First-principles data

r²SCAN run on CaNb2O6 (calcium metaniobate) (space group #12) finished: high-frequency relative permittivity = 3.96, ionic dielectric constant = 11.1, refr. index = 1.99, double refraction = 0.194, sub-bandgap reflectance = 0.110, electronic dipole polarizability = 14.7 Å³ per formula unit; vs measured: CaNb2O6 (fersmite, Pbcn): refractive index = 2.07 (single crystal, least principal value)
r²SCAN+U and HSE06 run on CrIn2O8Sb (space group #65) finished: high-frequency relative permittivity = 5.59, ionic dielectric constant = 38.7, refr. index = 2.36, double refraction = 0.434, sub-bandgap reflectance = 0.164, electronic dipole polarizability = 20.2 Å³ per formula unit